Simulation summary

Calculations on diffusion of the pair of substitutional P and a vacancy on Al sites along the Σ5 (310)[001] symmetric tilt grain boundary in L12 Al3Sc with PBEsol (remark: not checked against measurements) yield a defect formation energy at the boundary minus that of the same defect in bulk Al3Sc of -1.96 eV.

Calculations on diffusion of the pair of substitutional P and a vacancy on Al sites along the coincidence interface of Al3Sc(111) with Ta-terminated WC-type TaN(0001) (near-coincidence 1:4 cell, rotated through 0°, TaN layer under -1.6% and -1.6% in-plane strain) with PBEsol (remark: the same calculation in r2SCAN missed its lab check; an idealized interface) yield a defect formation energy at the boundary minus that of the same defect in bulk Al3Sc of -0.13 eV.

Calculations on diffusion of the Sc vacancy along the coincidence interface of Al3Sc(111) with N-terminated wurtzite AlN(000-1) (near-coincidence 4:13 cell, rotated through 13.9°, AlN layer under 3.2% and 3.2% in-plane strain) with r2SCAN (remark: this method missed its lab check; an idealized interface) yield a defect formation energy at the boundary minus that of the same defect in bulk Al3Sc of -0.82 eV.

Calculations on diffusion of the pair of substitutional S and a vacancy on Al sites along the coincidence interface of Al3Sc(111) with Si-terminated 3C-SiC(111) (near-coincidence 4:13 cell, rotated through 13.9°, SiC layer under 4.1% and 4.1% in-plane strain) with PBEsol (remark: the same calculation in r2SCAN missed its lab check; an idealized interface) yield a defect formation energy at the boundary minus that of the same defect in bulk Al3Sc of -1.75 eV.